Computed values

Calculations on rhombohedral ordered In0.8Al0.2P (R3m) ((10-10)-plane biaxial strain: +1.2%) with PBE yield a harmonic mean of the directional hole effective masses of 0.145 mₑ, an E(ε) − E(0) of 2.690 meV per atom and an average of the two in-plane principal stresses (tension taken as positive) of 1.429 GPa.
With r²SCAN, we obtain for monoclinic ordered Cd0.75Zn0.25Se (P21) (+1% strain applied along the [001] axis) a harmonic mean of the directional hole effective masses of 0.280 mₑ, an E(ε) − E(0) of 0.350 meV per atom and a uniaxial stress (+ tensile, − compressive) of 0.485 GPa.
Calculations on In2GaAlS5O (Cm) (-3.6% uniaxial strain along [010], other dimensions held) with PBEsol (remark: doubtful) yield a harmonic mean of the directional hole effective masses of 0.599 mₑ.
With WC, we obtain for monoclinic KBiZrTiO6 (Cm) a harmonic mean of the directional hole effective masses of 0.969 mₑ.